## silicon vacancy near the interface of HfO2/SiO2 on the (110) surface of Si, 6.5 Å into the Si from interface 4, the lower (110) face of Si against SiO2, at a site bonded to 4 Si
DFT-HSE06 results
remark: one site in one model; one charge is only metastable; a nearby site is lower; a lower state of another sort isn't counted; this method missed its lab check
transition level above valence band of Si (+2/+1): -0.17 eV
transition level below conduction band of Si (+2/+1): 1.29 eV
transition level above valence band of amorphous HfO2 (+2/+1): 2.40 eV
transition level below conduction band of amorphous HfO2 (+2/+1): 3.16 eV
transition level above valence band of amorphous SiO2 (+2/+1): 3.41 eV
transition level below conduction band of amorphous SiO2 (+2/+1): 4.07 eV

## substitutional Se on the Si site with added H near the SiO2/Si(001) interface, 3.7 Å into the Si from interface 1
DFT-HSE06 results
remark: one site in one model; one charge is only metastable; this method missed its lab check
transition level above valence band of Si (+1/0): 1.19 eV
transition level above valence band of Si (0/-1): 1.34 eV